Simulation summary

Q: What does sX-LDA give for Cs3K2AgSb2 [R-3m] (-3.6% equibiaxial strain in (10-10))?
A: The calculated min. direct gap is 1.535 eV.

Task: estimate the r2SCAN result for MgCd6Se5Te2 [R3m].
Answer: calculated min. direct gap 0.516 eV

Task: estimate the B3LYP result for AlSc2InN4 [P2/m].
Answer: calculated min. direct gap 3.157 eV

Task: estimate the r2SCAN result for B7NP6 [I-4m2] (+3% equibiaxial strain in (001)).
Answer: calculated min. direct gap 0.718 eV